DFT results

compound  space group  method  result
Sc3Ni2Al  P4/mmm  PET-OMat-S (machine-learned potential)  shear modulus (Hill average) 45.44 GPa; Young's modulus (Hill average) 117.3 GPa; elastic constant C11 150.0 GPa; elastic constant C12 58.44 GPa; elastic constant C13 75.30 GPa; elastic constant C33 121.2 GPa
TiMoSiC3  P3m1  SCAN  density of states within about 0.4 eV of the Fermi level 0.207 states/eV per atom